## HfMn2Zn3 (P4/mmm)
PBEsol results
remark: not the ground state
net magnetic moment μ: 1.00 μB/atom

## PtCo4Al5 (P4/m)
LDA results
net magnetic moment μ: 0.10 μB/atom

## mawsonite Cu6Fe2SnS8
r2SCAN results
remark: not the ground state
net magnetic moment μ: 0.43 μB/atom

## TiVO3 (R3c)
PBEsol results
net magnetic moment μ: 0.00 μB/atom